Simulation summary

r2SCAN+rVV10 run on isolated Cl adatom on 2% biaxially compressed free-standing monolayer 2H-WS2 (remark: not checked against measurements) finished: binding energy of the free neutral atom to the sheet (positive if bound) = 0.81 eV
PBEsol run on Hf0.5Zr0.5O2 + 12.5 at.% Y (cation basis), orthorhombic Pbca, antipolar, with 3.12% of O sites empty to balance the dopant charge, clamped to the polar phase's (111) plane at -2% biaxial strain, in its own lowest orientation, one quasi-random Hf14Zr14Y4O62 cell (remark: not checked against measurements) finished: shortest cell edge in the pseudocubic setting = 5.047 Å, pseudocubic lattice parameter b_pc, with a_pc ≤ b_pc ≤ c_pc = 5.092 Å, max(a_pc, b_pc, c_pc) = 5.183 Å
RPBE//rev-vdW-DF2 run on dissociation of adsorbed CH3NCH2 into adsorbed CH3NCH and H on the Al/Ru-terminated RuAl(110) surface (remark: not checked against measurements) finished: surface reaction energy ΔE, each adsorbate in its own cell = -0.56 eV
RPBE on r2SCAN geometries run on Sn_Ti substitutional defect in amorphous Ti38B25N37, mean over sites (remark: not checked against measurements; a learned potential made the glass) finished: substitutional formation energy referenced to bulk Sn and bulk Ti = 4.46 eV
HSE06 run on β-Si3N4, Al-for-Si substitution neighboring a Mg-for-Si substitution, in its lowest form at each charge (remark: not checked against measurements) finished: relaxation volume at charge -1, Fermi level at the top of the valence band = 11.0 Å³, Ω_rel for q = -1 with E_F at the conduction-band minimum = 8.8 Å³, slope of defect formation energy vs. (001) biaxial tensile strain, charge state -1, Fermi level at VBM = -375 meV/%, rate of change of the formation energy with uniaxial-stress tensile strain along [100], q = -1, Fermi energy at the valence band edge, lowest value over orientations = -162 meV/%, max ∂E_form/∂ε for [100] uniaxial stress, tension positive, maximum taken over orientations, charge state q = -1, ε_F = VBM = -70 meV/%
LAK on r2SCAN geometries run on amorphous InGaZnO_x (In/Ga/Zn molar ratio 10/1/1), O atom (bonded to 4 In at 2.17 to 2.28 Å), defect-free, quenched sample 6 (remark: such values missed their lab check; a learned potential made the glass) finished: ¹⁷O quadrupole coupling C_Q (eQV_zz/h) = -1.90 MHz
rev-vdW-DF2 run on reaction Zr(CH3)CpCl2* → ZrCpCl2* + CH3* on Al-terminated D023-ZrAl3(110) (remark: this method missed its lab check) finished: intrinsic activation energy of the surface step, from the adsorbed reactant = 0.05 eV
DD-r2SCAN run on anatase (TiO2), Co-for-Ti substitution, net spin 3 μB at charge +2 and 2 μB at charge +1, in a metastable form at charge +1 (remark: the same atoms are lower as another defect; the spin is unsure; such values missed their lab check) finished: vertical transition energy for radiative electron capture, initial charge state +2 = 2.10 eV, optical ionization energy (vertical) for electron detrapping from charge +1 = 3.62 eV
r²SCAN run on zinc blende GaP (F-43m), Pd-for-Ga substitution, net spin 2 μB at charge +1 and 3 μB at charge 0 (remark: the spin is unsure; such barriers missed their lab check, and real ones can be far lower) finished: hole capture barrier from Marcus theory (initial charge state 0) = 0.00 eV
r2SCAN+rVV10 run on Si(111), with one H on each top Si atom, etch step (*Si)3SiH + Br(g) → (*Si)3Si• + HBr(g) (Br• taking H), 1.15 nm² cell (remark: this method missed its lab check on barriers; a barrierless path may exist; semilocal DFT tends to lower or remove radicals' barriers; the saddle may be that of another motion; without the halogen atom's spin-orbit coupling) finished: energy of the transition state with respect to the infinitely separated reactants = -0.81 eV
r2SCAN+rVV10 run on (100) germanium with a 2×1 dimer reconstruction and every dimer atom singly H-terminated, etch step (*Ge)2(*GeH)Ge(CH3) + HF(g) → (*Ge)2GeF(CH3) + *GeH2 (HF breaking the Ge-Ge dimer bond), 1.28 nm² cell (remark: not checked against measurements) finished: adsorption energy of the pre-reaction complex (negative if exothermic) = -0.21 eV, energy of the product state with respect to the non-interacting reactants = -0.40 eV
ωB97M-V//ωB97X-D3(BJ) run on the gas-phase silylation VCl4 + Si2Cl6 → V(SiCl3)Cl3 + SiCl4 (remark: not checked against measurements) finished: molar reaction enthalpy Δ_rH at T = 298 K = -1.6 kJ mol⁻¹, ΔG_r at 1 bar and 100 °C = -2.8 kJ mol⁻¹, ΔG_r at 1 bar and 200 °C = -2.8 kJ mol⁻¹, ΔG_r at 1 bar and 300 °C = -2.9 kJ mol⁻¹, ΔG_r at 1 bar and 400 °C = -2.9 kJ mol⁻¹
LAK on r2SCAN geometries run on amorphous In-Zn oxide (In:Zn = 1:1), O atom (bonded to 2 In and 2 Zn at 1.96 to 2.18 Å), defect-free, quenched sample 6 (remark: such values missed their lab check; a learned potential made the glass) finished: ¹⁷O quadrupole coupling C_Q (eQV_zz/h) = 1.89 MHz
HSE06-D3(BJ)//r2SCAN+rVV10 run on chlorinated (-111) facet of m-HfO2 carrying 9.2 Cl per square nanometre, ligand transfer Cl* + HBr → Br* + HCl, which hands Br to a top Hf atom (originally bonded to 4 O and 3 Cl), 1.31 nm² cell (remark: not checked against measurements; includes the strain of a crowded layer) finished: adsorption energy of the unreacted molecule (negative = exothermic) = -0.29 eV
r2SCAN+rVV10 run on P21/c Hf0.5Zr0.5O2 with 6.25% of the cations replaced by Sn, clamped to the polar phase's (111) plane at +2% biaxial strain, in its own lowest orientation, one quasi-random Hf15Zr15Sn2O64 cell finished: mean Born effective charge on Sn atoms = 4.58 e, mean Born effective charge on Hf atoms = 5.19 e, mean Born effective charge on Zr atoms = 5.26 e, mean Born effective charge on O atoms = -2.59 e
PBEsol ΔSCF on r2SCAN+rVV10 geometries run on hydroxylated (0001) surface of wurtzite ZnO with 5.6 bridging OH groups per nm², surface Zn atom (bonded to 4 O; 1.3 Å below the adsorbate-free surface's top heavy atom; one of 3 alike) beside reacted ZnEt2 (split into C2H5Zn (on O) and C2H5 (on Zn)), coverage 0.92 per nm² (remark: its lab check passed, but had no case like this; the slab has an unscreened polarization field; the slab's own field lowers the top's lines by roughly 0.2 eV against the substrate's; other products may be lower) finished: binding energy offset of the zinc 2p3/2 photoemission peak from the substrate's own peak = 0.53 eV
r2SCAN+rVV10 run on F-adsorbed Rh(111) (θ = 16.1 F/nm², initially adsorbate-free surface), reaction F(g) → F(surface), 0.75 nm² cell (remark: this method missed its lab check; a rebuilt layer, which a real surface needn't reach; r2SCAN+rVV10's magnetism here may be an artefact) finished: mean reaction energy between zero coverage and this coverage = -3.32 eV
PBEsol run on amorphous SiO2 with 4.1 OH per nm², band of the Si-O stretch of O bonded to Hf and Si (the lower in wavenumber of 2 such; one mode per cell) at the reacting site after the step (O)2Hf(NEtMe)2* + H2O → (O)2Hf(NEtMe)(OH)* + HNEtMe (earlier: Hf(NEtMe)4 binds at O-H and loses NEtMe as HNEtMe, then the grafted group loses NEtMe as HNEtMe to another O-H), 1.5 nm² cell (remark: one small patch, and a learned potential made the glass; the product may have lower forms) finished: mean bond length ⟨r⟩ of the stretching bonds = 1.612 Å
PW6B95-D3(BJ)//ωB97X-D3(BJ) run on gas-phase conversion of Pt(OH)F5 to Pt(OH)2F4 via protonolysis by H2O with release of HF (remark: the same calculation in ωB97M-V missed its lab check on activation energies; strong spin-orbit coupling is left out) finished: TS enthalpy at 298 K vs. separated reactants (triplet path, step 1 of 2) = 33.6 kJ mol⁻¹
r2SCAN+rVV10 run on clean (111)B surface of GaAs with 2×2 reconstruction, reaction P2(g) → P2* (adsorption of a growth species), 1.66 nm² cell (remark: not checked against measurements; a bond of the slab itself opens) finished: energy change on adsorption ΔE = -0.94 eV
LAK on r2SCAN geometries run on amorphous In-Ga-Zn oxide (In:Ga:Zn = 5:1:3), In atom (bonded to 6 O; to 5 O without the defect; 3.60 Å from the defect) at interstitial H (charge -1; as H on metal; nearest metals Zn at 1.7 Å, Zn at 1.9 Å, In at 2.3 Å, Ga at 2.4 Å and Zn at 3.1 Å) (remark: such values missed their lab check, which had only other elements; a learned potential made the glass; usually not the lowest form at this charge) finished: ¹¹⁵In nuclear quadrupole coupling constant (C_Q) = 144 MHz
PBEsol on r2SCAN geometries run on tetragonal MoSi2 (I4/mmm), Ir diffusing by the vacancy mechanism, starting from Ir on Si's site and a vacancy of Si, whose lowest pair has Ir moved to Mo's site, rich limits set by the pure elements or spontaneous vacancies, ignoring other compounds (remark: the same calculation in r2SCAN missed its lab check; may not be converged with the cell's size; an upper bound; diffusion in real samples may be far faster) finished: Q with thermal equilibrium vacancies (Mo-rich limit) = 1.81 eV, Q with thermal equilibrium vacancies (Si-rich limit) = 2.71 eV
PBEsol ΔSCF on r2SCAN+rVV10 geometries run on Si0.5Ge0.5(100)-(2×1), with one Cl on each dimer atom, Hf atom (bonded to 4 N, and to Cl of the surface) of intact adsorbed Hf(NMe2)4, coverage 0.82 per nm² (remark: its lab check passed, but had no case like this; one random arrangement of the alloy; its calibration, in a metal, may not carry over; at best metastable, as a reacted form is lower; less sure for a transition metal in a compound) finished: E_B(Hf 4f7/2) (adsorbate-free surface E_vac = 0, calibrated to one experimental line) = 20.74 eV
r²SCAN run on cubic IrAl (Pm-3m), Sn diffusing by the vacancy mechanism, on Al's site, paired with a vacancy of Al (remark: this method missed its lab check; the ideal crystal is unstable in this method; an upper bound) finished: diffusion activation energy at constant vacancy concentration = 1.82 eV